Simulation summary

Crystal; Symmetry; Case; Functional; Areal density of broken bonds [per nm²]; Longitudinal stiffness coefficient C_nnnn along the plane normal n [GPa]
Zr (zirconium); P63/mmc; cleavage fracture on (0001) planes, split where the atomic layer spacing is 2.58 Å; DFT (r2SCAN); 32.9; 168
GeTe (germanium telluride); R3m; cleavage fracture on (0001) planes, polar rhombohedral structure, cut between atomic planes 2.24 Å apart, with Ge outermost on one side and Te on the other; DFT (r2SCAN); 19.7; 30
CdS (cadmium sulphide); F-43m; cleavage fracture on (110) planes, interlayer spacing 2.08 Å at the cut, mixed Cd/S termination on both faces; DFT (r2SCAN); 8.2; 89